Computed values

Sc-Co-Zn compound Sc₄Co₃Zn (space group No. 123), substitutional silver impurity at the zinc site (AgZn), 1 in 4 by r²SCAN (remark: doubtful) -> ΔE_sub 0.2 eV
V₄SiSe₈ (space group No. 216) by HSE06 -> largest atomic spin magnetic moment 1.327 μ_B
Zr2Pd3NiAl2 (space group P3m1), (11-20) surface, 8.4 Å film by HSE06 -> calculated band gap E_g 0.0 eV
Mg-Zn-Al compound Mg₂Zn₂Al (space group No. 127), (100) facet, 6.6 Å film by GGA-PBEsol (remark: doubtful) -> D(E) averaged from about 0.2 eV below to about 0.2 eV above E_F 0.465 states/eV per atom
Li-Mo-Os-Al compound LiMoOsAl (space group No. 216), (110) facet, 8.5 Å film by HSEsol -> WF 4.1 eV
Ge₉S₉AsSe₈, 2D sheet, close pair by HSE06 -> D(E) averaged from about 0.4 eV below to about 0.4 eV above E_F 0.001 states/eV per atom
Nb-V-Mo compound Nb₂V₃Mo₂ (space group No. 166) by r²SCAN -> D(E) averaged from about 0.2 eV below to about 0.2 eV above E_F 1.171 states/eV per atom
Sc-Au-Ag compound Sc₂AuAg₃ (space group No. 99), substitutional indium impurity at the gold site (InAu), 1 in 4 by LDA (remark: doubtful: it includes the strain energy of another functional's geometry) -> ΔE_sub 0.8 eV
Ta-Nb-Rh compound Ta₄Nb₅Rh (space group No. 123) by PET-MAD-S 1.6 (machine-learned potential) -> wavenumber of the lowest-lying optical phonon at the Brillouin zone centre (negative if imaginary) 37.86 cm⁻¹
Ca2AgCu2 (space group C2/c), (010) surface, 5.6 Å film by r2SCAN+D3(BJ) -> surface energy per unit area 1.0 J m-2
LaYP2 (space group R-3m), (10-10) surface, 10.6 Å film by MACE-MPA-0 (machine-learned potential) -> surface energy per unit area 1.6 J m-2
K₅PdO₂I (space group No. 123), substitutional strontium impurity at the potassium site (SrK) (14-fold site), 1 in 20 by r²SCAN -> ΔE_sub -0.5 eV
W-Mo-Al compound WMo₂Al (space group No. 225), substitutional mercury impurity at the aluminum site (HgAl), 25% Hg by SCAN -> D(E) averaged from about 0.4 eV below to about 0.4 eV above E_F 0.740 states/eV per atom
lanthanum platinum gold silicide LaPtAuSi₂, (100)-oriented film, about 11 Å thick (on the ordered crystal's own axes) by HSE06 -> D(E) averaged from about 0.2 eV below to about 0.2 eV above E_F 0.374 states/eV per atom
gallium bismuth oxide GaBiO₄ (space group No. 65), substitutional chlorine impurity at the oxygen site (ClO) (next to 1 Bi and 2 Ga), 1 in 16 by GGA-PBEsol (remark: doubtful: two programs disagree under PBEsol) -> ΔE_sub 1.1 eV
alpha-zinc orthovanadate, substitutional iron impurity at the vanadium site (Fe_V), 1 in 4 by HSE06 -> lattice parameter along the a axis 6.117 Å, lattice constant b 11.56 Å, length of lattice vector c 8.236 Å, mean dopant–neighbour distance over the 4 closest atoms 1.718 Å, per-atom volume change ΔV/V_0 0.087 %